{"formula": "UMn4Al8", "sg": "I4/mmm", "xc": "HSE", "density of states within about 0.4 eV of the Fermi level [states/eV per atom]": 0.409, "spin polarisation near the Fermi level [%]": -26.21, "largest spin moment on one atom [μB]": 3.102}
{"formula": "rhombohedral LaHgSbS", "sg": "No. 166", "case": "-3.6% biaxial strain in the (0001) plane", "xc": "SOGGA11-X", "calculated smallest direct gap [eV]": 1.913}
{"formula": "Li2O", "sg": "Pnma", "xc": "GLLB-SC", "mean electron mass [electron masses]": 0.83}
{"formula": "monoclinic CsAlSe2", "sg": "No. 15", "case": "on the lattice of CsGaSe2", "xc": "SOGGA", "hole mass (harmonic mean over directions) [m_e]": 1.304}